AgSn4 (space group Ccce) | r2SCAN | shear modulus 10 GPa | Young's modulus 30 GPa
L21 Ni2TaAl | r2SCAN | shear modulus 67 GPa | Young's modulus 181 GPa
Pd4Te (space group Fdd2) | r2SCAN | shear modulus 21 GPa | Young's modulus 60 GPa
BaInF5 (space group P21/c) | r2SCAN | shear modulus 22 GPa | Young's modulus 56 GPa
GeSCl2 (space group Pnna) | r²SCAN+rVV10 | shear modulus 6 GPa | Young's modulus 13 GPa
Sc5AsSe5 (space group C2/m) | r²SCAN+rVV10 | shear modulus 52 GPa | Young's modulus 128 GPa
La2Pt3Si (space group R-3m) | r2SCAN | shear modulus 53 GPa | Young's modulus 141 GPa
ScTiN2 (space group R-3m) | r2SCAN | shear modulus 193 GPa | Young's modulus 462 GPa